First-principles data

Formula	Case	Theory	Remark	Result
TiN(100) (clean surface)	TiCl4 adsorbed on a full inhibitor layer of acetic acid (bound by AcOH → C2H3O2* + ½ H2; 5.6 per nm²), less one molecule per cell,, 1.78 nm² cell	r²SCAN+rVV10	-	shortest distance from the molecule's Cl to the surface's Ti 2.58 Å; height of the precursor's Ti above the undisturbed layer's top heavy atom -0.1 Å; net Bader charge of the adsorbed molecule -0.77 e
bare C54-TiSi2(001)	HfCl4 adsorbed on a full inhibitor layer of bis(dimethylamino)dimethylsilane (bound by SiMe2(NMe2)2 → SiC4H12N* + C2H6N*; 1.3 per nm²), less one molecule per cell,, 1.57 nm² cell	r²SCAN+rVV10	the slab has a lower form	shortest distance from the molecule's Cl to the surface's Ti 2.44 Å; shortest distance from the molecule's Hf to the surface's Si 2.62 Å; height of the precursor's Hf above the undisturbed layer's top heavy atom -1.2 Å; net Bader charge of the adsorbed molecule -0.91 e